Crystal & Space group & Theory & Mean atomic volume [A^3/atom] \\
\hline
lanthanum yttrium tantalum oxide (LaYTa2O8) & C2 & PBEsol & 12.8 \\
pyrochlore Hg2Ta2O7 & - & MACE-MPA-0 (machine-learned potential) & 13.6 \\